First-principles data

When Ti4MoGa [P4/mcc] is calculated with DFT (PBEsol), the heat of formation is -0.1 eV atom⁻¹. When orthorhombic Zn$_{4}$Pd$_{4}$La$_{3}$ [Immm] is calculated with DFT (PBEsol), the heat of formation is -0.7 eV atom⁻¹. We ran DFT (PBEsol) on orthorhombic AuYOS [Cmme] and found that its heat of formation is -2.0 eV atom⁻¹. We ran DFT (PBEsol) on rhombohedral Cu$_{3}$TaTi$_{3}$ [R3m] and found that its heat of formation is 0.1 eV atom⁻¹. We ran rev-vdW-DF2 on orthorhombic ReMoTe$_{4}$ [Pmmn] and found that its heat of formation is 0.0 eV atom⁻¹. When tetragonal Sr$_{2}$Pd$_{4}$As$_{3}$Bi [P$\bar{4}$m2] is calculated with DFT (r2SCAN), the heat of formation is -0.8 eV atom⁻¹. We ran RPA@r2SCAN on hexagonal Ti$_{2}$S [P6$_{3}$/mmc] and found that its heat of formation is -1.1 eV atom⁻¹. When tetragonal Lu$_{3}$O$_{4}$I [P4/mmm] is calculated with DFT (r2SCAN), the heat of formation is -3.4 eV atom⁻¹. We ran PET-OMAD-S (machine-learned potential) on orthorhombic Ga$_{2}$Pt$_{4}$ScMg [Amm2] and found that its heat of formation is -0.8 eV atom⁻¹. When MgCd6S3Se4 [R3m] is calculated with DFT (r2SCAN), the heat of formation is -0.8 eV atom⁻¹. When rhombohedral ScGe$_{2}$BiSe$_{5}$ [R3m] is calculated with DFT (LDA), the heat of formation is -0.7 eV atom⁻¹. When cubic TiO is calculated with DFT (LDA) (remark: doubtful: it includes the strain energy of another functional's geometry), the heat of formation is -2.8 eV atom⁻¹. Experimentally, it has a formation enthalpy of -519 kJ/mol (cubic, 298 K). When SrTaF7 [P21/m] is calculated with hybrid DFT (HSE06), the heat of formation is -3.7 eV atom⁻¹. We ran PET-OMat-S (machine-learned potential) on Ga4NP2Sb [P3m1] and found that its heat of formation is -0.1 eV atom⁻¹. When cubic CoGaNb$_{6}$ [Pm$\bar{3}$] is calculated with DFT (PBEsol), the heat of formation is -0.1 eV atom⁻¹. When chalcopyrite AlAgSe$_{2}$ [I$\bar{4}$2d] is calculated with hybrid DFT (HSE06) (remark: doubtful: it includes the strain energy of another functional's geometry), the heat of formation is -0.8 eV atom⁻¹. When BaCaSnAs2 [Cmc21] is calculated with PET-MAD-S 1.6 (machine-learned potential), the heat of formation is -1.0 eV atom⁻¹. We ran AM05 on cubic CdNi$_{4}$Hf [F$\bar{4}$3m] and found that its heat of formation is -0.4 eV atom⁻¹. We ran hybrid DFT (HSE06) on SrMg5 [P6/mmm] and found that its heat of formation is -0.1 eV atom⁻¹. When tetragonal CaGeAs$_{2}$ [I$\bar{4}$2d] is calculated with DFT (r2SCAN), the heat of formation is -0.6 eV atom⁻¹. When trigonal GePt$_{2}$S$_{4}$Se$_{2}$ [P3m1] is calculated with r2SCAN+rVV10, the heat of formation is -0.4 eV atom⁻¹. We ran r2SCAN+rVV10 on cubic ZnPtVLi [F$\bar{4}$3m] and found that its heat of formation is -0.4 eV atom⁻¹. We ran DFT (PBEsol) on B2 TiPt [Pm-3m] and found that its heat of formation is -0.8 eV atom⁻¹. We ran MS-B86bl on Li2ScAlO4 [R-3m] (remark: doubtful: it includes the strain energy of another functional's geometry) and found that its heat of formation is -2.6 eV atom⁻¹. We ran SevenNet-l3i5 (machine-learned potential) on HgPb3S3Se [R3m] and found that its heat of formation is -0.4 eV atom⁻¹. When tetragonal Fe$_{5}$W$_{4}$Ge [P4/mmm] is calculated with MS-B86bl (remark: doubtful: it includes the strain energy of another functional's geometry), the heat of formation is 0.1 eV atom⁻¹. We ran DFT (PBEsol) on orthorhombic Ga$_{2}$InScSe$_{6}$ [Imm2] and found that its heat of formation is -0.7 eV atom⁻¹. When hexagonal Sn$_{2}$In$_{3}$PtSr$_{3}$ [P$\bar{6}$2m] is calculated with DFT (PBEsol), the heat of formation is -0.6 eV atom⁻¹. When orthorhombic CuCaSrP$_{2}$ [Cmc2$_{1}$] is calculated with PET-MAD-S 1.6 (machine-learned potential), the heat of formation is -1.0 eV atom⁻¹. When orthorhombic Ga$_{5}$InP$_{3}$As$_{3}$ [Pmm2] is calculated with DFT (PBEsol), the heat of formation is -0.3 eV atom⁻¹. We ran PET-OMat-S (machine-learned potential) on trigonal AsS$_{2}$ [P$\bar{3}$m1] (remark: doubtful: it includes the strain energy of another functional's geometry) and found that its heat of formation is 0.1 eV atom⁻¹. We ran LAK on orthorhombic ordered K$_{0.2}$Na$_{0.8}$Cl [Immm] (remark: doubtful: it includes the strain energy of another functional's geometry) and found that its heat of formation is -2.2 eV atom⁻¹.